Simulation summary

a-InGaZnO4, Zn atom (bonded to 5 O; to 4 O without the defect; 2.32 Å from the defect) at interstitial H (charge +1; as a hydroxyl; nearest metals Zn at 2.3 Å, Zn at 2.3 Å, Zn at 2.5 Å, In at 2.6 Å and Ga at 2.9 Å) by DFT (r2SCAN) (remark: such values missed their lab check; a learned potential made the glass) → nuclear quadrupole coupling constant C_Q of ⁶⁷Zn -17.7 MHz, EFG asymmetry parameter η 0.48
amorphous In-Zn oxide (In:Zn = 1:3), Zn atom (bonded to 4 O at 1.88 to 2.10 Å), defect-free, quenched sample 3 by r²SCAN with semicore states (remark: such values missed their lab check; a learned potential made the glass) → nuclear quadrupole coupling constant C_Q of ⁶⁷Zn -25.3 MHz